{"compound": "Cd1 Hg1 Se3 Zn1", "space_group": "Imm2, #44", "method": "revPBE", "remark": "doubtful: the gap is so narrow that the bands may be inverted", "conduction-band effective mass [m0]": 0.03}
{"compound": "pentlandite Co9S8", "system": "biaxially strained by +2.25% in the (001) plane", "method": "PBE", "density of electronic states g(E) within roughly 0.4 eV on either side of the Fermi level [states/eV per atom]": 0.505, "E(ε) − E(0) [meV atom⁻¹]": 9.515, "avg. in-plane stress (+ = tension) [GPa]": 4.773}